At the r2SCAN+rVV10 level, the etch step (*O)3Si(OSi(CH3)3) + HCl(g) → (*O)3SiCl + Si(CH3)3(OH)(g) (HCl replacing OSi(CH3)3) on amorphous SiO2 bearing 2.1 trimethylsiloxy groups and 2.1 OH groups per nm² (initial d(Si-O) = 1.59, 1.61, 1.65, 1.65 Å at the reacting Si, 1.59 Å bond broken, cell area 1.45 nm²) (remark: not checked against measurements; one patch of a glass that a learned potential made; one site of one small amorphous model) shows a ΔE_ads prior to reaction (< 0 when bound) of -0.40 eV, an energy of the separated products relative to the separated reactants of 0.61 eV, a ΔE_rxn from isolated reactants to adsorbed products (before desorption) of 0.13 eV and an E_des of the gaseous product of 0.48 eV.